Simulation summary

At the r2SCAN+rVV10 with dielectric-dependent hybrid r2SCAN band edges level, the tetragonal AlInAs₂(100) [zincblende (110)]/tetragonal InGaAs₂(100) [zincblende (110)] interface (remark: not checked against measurements) shows a VBO (AlInAs₂ − InGaAs₂) of -0.33 eV and a CBO (AlInAs₂ − InGaAs₂) of 0.68 eV. According to r2SCAN with HSE06 band edges, the PdSi/GaSb(110) interface (remark: this method failed a lab check: a barrier's change between two contacts on one III–V crystal; this method failed a lab check: a barrier's change between two nitrides or other such compounds on Si or Ge) has a barrier height Φ_Bn of 0.32 eV and a barrier height Φ_Bp of 0.22 eV. According to r2SCAN+rVV10 with HSE06 band edges, the rhombohedral Cs₂O(0001)/cubic LaAlO₃(110) interface has a VBO (Cs₂O − LaAlO₃) of 4.06 eV and a CBO (Cs₂O − LaAlO₃) of 1.46 eV. According to r2SCAN+rVV10 with HSE06 band edges, the hexagonal GaN(10-10)/rhombohedral Sr₃P₂O₈(0001) interface has a VBO (GaN − Sr₃P₂O₈) of 2.73 eV and a CBO (GaN − Sr₃P₂O₈) of -1.61 eV. At the r2SCAN+rVV10 level, hexagonal MoSe₂(0001) covered by cubic BaZrO₃(100) shows an ideal work of separation (W_sep) of 0.52 J/m2, a closest atomic contact across the interface of 3.04 Å and an interfacial dipole energy of 0.03 eV. According to r2SCAN+rVV10, Ti(0001) on LiYF4(112) (scheelite structure) (remark: this method failed a lab check: a work of adhesion's change between two substrates) has a separation work of 1.17 J/m2, an effective work of adhesion min(W_sep, 2γ_metal) of 1.17 J/m2 and a Young's contact angle of 121 °. According to r2SCAN+rVV10, tetragonal Ca₄As₂O(001) covered by cubic RuAl(100) (remark: this method failed a lab check: work of separation) has an ideal work of separation (W_sep) of 2.30 J/m2. According to r2SCAN+rVV10 with HSE06 band edges, a TiSe₂ contact to HfS₂ monolayer (remark: this method failed a lab check: a barrier's change between two contacts, against spectra) has a barrier height Φ_Bn of 0.587 eV and a barrier height Φ_Bp of 1.466 eV. At the r2SCAN with HSE06 band edges level, the Gd₃Si₅/4H-SiC(0001) interface (remark: this method failed its lab check; 4f levels left out) shows a barrier height Φ_Bn of 1.01 eV and a barrier height Φ_Bp of 2.13 eV. According to r2SCAN, the YPt₃/4H-SiC(000-1) interface has an interfacial energy σ of 0.95 J/m2. At the r2SCAN with HSE06 band edges level, the Au/CdS(000-1) interface (remark: this method failed a lab check: a barrier's change between two contacts on one III–V crystal; this method failed a lab check: a barrier's change between two nitrides or other such compounds on Si or Ge) shows a barrier height Φ_Bn of 0.26 eV and a barrier height Φ_Bp of 1.90 eV. As measured, Au on CdS has a Schottky barrier for electrons of 0.78 eV (vacuum-cleaved, photoresponse). According to r2SCAN+rVV10, trigonal GeO₂(10-11) covered by hexagonal Cr₂AlC(0001) (remark: this method failed a lab check: work of separation) has an ideal work of separation (W_sep) of 2.83 J/m2. According to HSE06+SOC, InAs0.8125Sb0.1875/InAs0.9375Sb0.0625 on InAs(110) has a CBO (InAs₀.₉₃₇₅Sb₀.₀₆₂₅ − InAs₀.₈₁₂₅Sb₀.₁₈₇₅) of -0.080 eV, a VBO (InAs₀.₈₁₂₅Sb₀.₁₈₇₅ − InAs₀.₉₃₇₅Sb₀.₀₆₂₅) of 0.164 eV, a calculated energy gap of InAs₀.₈₁₂₅Sb₀.₁₈₇₅ of 0.136 eV and a calculated energy gap of InAs₀.₉₃₇₅Sb₀.₀₆₂₅ of 0.221 eV. At the r2SCAN level, HfTi on amorphous ZrO2 (remark: a learned potential made the glass; this method failed a lab check: effective work function on HfO₂) shows a WF_eff of 3.685 eV. At the r2SCAN+rVV10 with HSE06 band edges level, the tetragonal CuGaSe₂(110)/cubic ZnSe(110) interface (remark: this method missed its lab check) shows a CBO (CuGaSe₂ − ZnSe) of -0.25 eV. At the r2SCAN+rVV10 level, Cr(110) on N-ended MoN(11−20) (δ-MoN structure) shows a film–substrate separation of 0.83 Å. According to r2SCAN+rVV10, tetragonal Cu₂HgSiTe₄(001) covered by monoclinic As₂Te₃(201) has an ideal work of separation (W_sep) of 0.29 J/m2, a closest atomic contact across the interface of 2.60 Å and an interfacial dipole energy of -0.24 eV. At the r2SCAN+rVV10 level, cubic CuBr(110) covered by cubic Si(110) shows an ideal work of adhesion of 1.27 J/m2, a minimum atom–atom separation across the interface of 2.22 Å and a dipole at the interface of -0.01 eV. At the r2SCAN+rVV10 level, a film of Pt(111) on Zr-terminated orthorhombic perovskite-type SrZrO₃(010) shows a film–substrate separation of 2.17 Å. According to r2SCAN+rVV10 with HSE06 band edges, Pbcn MgNb2O6(100) on Pnma LaYO3(110) has a VBO (MgNb₂O₆ − LaYO₃) of -1.09 eV and a CBO (MgNb₂O₆ − LaYO₃) of -2.26 eV. According to r2SCAN, the In/BP(110) interface has an interfacial energy σ of 1.37 J/m2. At the r2SCAN+rVV10 level, a film of Co(0001) on olivine-type Mg₂SiO₄(100) (remark: this method failed a lab check: a work of adhesion's change between two substrates) shows a separation work of 1.20 J/m2, an effective work of adhesion min(W_sep, 2γ_metal) of 1.20 J/m2 and a Young's contact angle of 122 °. At the r2SCAN with HSE06 band edges level, the LaS/3C-SiC(100) interface (remark: this method failed its lab check) shows a barrier height Φ_Bn of 1.18 eV and a barrier height Φ_Bp of 1.04 eV. According to r2SCAN+rVV10 with HSE06 band edges, Pmc21 AlInN2(100) [wurtzite (11-20)] on P-4m2 AlInP2(112) [zincblende (110)] has a VBO (AlInN₂ − AlInP₂) of -0.59 eV and a CBO (AlInN₂ − AlInP₂) of -0.26 eV. According to HSE06+SOC, the GaAsP (6.25% P)/AlGaAs (43.75% Al) heterojunction, pseudomorphic on GaAs(001) has a CBO (Al₀.₄₃₇₅Ga₀.₅₆₂₅As − GaAs₀.₉₃₇₅P₀.₀₆₂₅) of 0.331 eV, a VBO (GaAs₀.₉₃₇₅P₀.₀₆₂₅ − Al₀.₄₃₇₅Ga₀.₅₆₂₅As) of 0.230 eV, a calculated energy gap of GaAs₀.₉₃₇₅P₀.₀₆₂₅ of 1.354 eV and a calculated energy gap of Al₀.₄₃₇₅Ga₀.₅₆₂₅As of 1.916 eV. At the a dielectric-dependent hybrid+SOC level, the Sr₀.₅Pb₀.₅TiO₃/K₀.₅Na₀.₅Nb₀.₅Sb₀.₅O₃ heterojunction, pseudomorphic on Sr₀.₅Pb₀.₅TiO₃(001) (remark: this method failed a lab check: barrier for electrons) shows a CBO (K₀.₅Na₀.₅Nb₀.₅Sb₀.₅O₃ − Sr₀.₅Pb₀.₅TiO₃) of 0.826 eV. At the r2SCAN level, Ti_Mo at the MoSi₂(110)/Si(001) interface (0.56×10¹⁴ per cm²) (remark: another sort of site lies lower; an idealized interface; this method failed its lab check) shows a segregation energy from bulk MoSi₂ of -0.33 eV and a Δφ_Bn, doped minus clean interface of -0.02 eV. According to r2SCAN with HSE06 band edges, crystalline Nb₃HfC₄/a-HfO₂, interfacial oxygen 7 nm⁻² (remark: a learned potential made the glass; doubtful) has a barrier height Φ_Bp of 3.902 eV. According to r2SCAN+rVV10 with HSE06 band edges, the sillenite-type Bi₁₂SiO₂₀(110)/B1 LiF(100) interface has a VBO (Bi₁₂SiO₂₀ − LiF) of 2.98 eV. According to r2SCAN, SnY on amorphous ZrO2 (remark: a learned potential made the glass; this method failed a lab check: effective work function on HfO₂) has a WF_eff of 3.602 eV. At the r2SCAN+rVV10 level, cubic RuGe(110) covered by B2 LiTl(110) shows a closest atomic contact across the interface of 2.51 Å and an interfacial dipole energy of -1.58 eV. At the r2SCAN+rVV10 with HSE06 band edges level, I-42d ZnSnAs2(100) on F-43m BeSe(100) shows a VBO (ZnSnAs₂ − BeSe) of 1.54 eV and a CBO (ZnSnAs₂ − BeSe) of -1.15 eV.